Simulation summary

crystal & symmetry & case & functional & work function [eV] \\
\hline
(210)-oriented CsCl-type TaW surface & - & - & r2SCAN & 4.18 \\
(114)-oriented MnRhGe4 surface & I4/mcm & - & r2SCAN & 4.49 \\
(111)-oriented Ta2Ga3Al3 surface & P-4m2 & - & r2SCAN & 4.30 \\
(100)-oriented BaRhP surface & P213 & - & r2SCAN & 2.73 \\
(101)-oriented NbVP surface & Pnma & - & r2SCAN & 4.01 \\
(010)-oriented Sm3Ga2Sn3 surface & Cmcm & - & r2SCAN & 4.25 \\
(221)-oriented Ni3Cu5 surface & Cmmm & - & r2SCAN & 4.91 \\
MnAu5 & Pmmn & (011) surface & r2SCAN & 4.80 \\
(01-14)-oriented Rh2Ag surface & P-3m1 & - & r2SCAN & 4.47 \\
LaNi3In6 & Pmmn & (102) surface, no spin & r2SCAN & 3.90 \\
Fe3Zn5 & P4/mmm & (001) surface & r2SCAN & 4.13 \\
(021)-oriented YSe5 surface & Cmcm & - & r2SCAN+D4 & 5.69 \\
(102)-oriented Y3Pt4Ge6 surface & P21/m & - & r2SCAN & 4.49 \\
(001)-oriented Mo3Al2Si4 surface & C2 & - & r2SCAN & 4.14 \\
(001)-oriented La2Rh3Bi2 surface & Pmmn & - & r2SCAN+rVV10 & 3.77 \\
TbNiGa4 & Cmcm & (010) surface, no spin & r2SCAN & 4.30 \\
Pr12MgNi6 & Im-3 & (211) surface, no spin & r2SCAN & 2.82 \\
BiSc2O2 & I4/mmm & (102) surface & r2SCAN & 3.62 \\
InZr2S4 & P2/m & (001) surface & r2SCAN & 3.89 \\
(0001)-oriented Rh2Pt7 surface & P-31m & - & r2SCAN+rVV10 & 5.56 \\
(201)-oriented CoS2 surface & Pa-3 & - & r2SCAN & 5.16 \\
(11-22)-oriented YbMg2Bi2 surface & P-3m1 & - & r2SCAN & 4.45 \\
(110)-oriented Ag5Zn4 surface & I4/mmm & - & r2SCAN & 4.39 \\
(110)-oriented Mn2Fe3Al4 surface & I4/mmm & - & r2SCAN & 4.45 \\
(101)-oriented CaAuGa surface & Pnma & - & PBEsol & 3.02 \\
(100)-oriented TiHg surface & P4/mmm & - & r2SCAN & 4.13 \\
Tb2RhIr & Fm-3m & (211) surface & r2SCAN & 3.12 \\
(001)-oriented YAgIn2 surface & I4/mmm & - & r2SCAN & 4.10 \\
Ge3Te4 & C2/m & (100) surface & r2SCAN & 4.75 \\
(111)-oriented Sc6Ni2Cd surface & Immm & NM calculation & r2SCAN & 3.63 \\
BaMg5Al2 & Immm & (130) surface & r2SCAN & 3.43 \\
(100)-oriented Pd5HgZn2 surface & I4/mmm & - & r2SCAN+rVV10 & 4.77 \\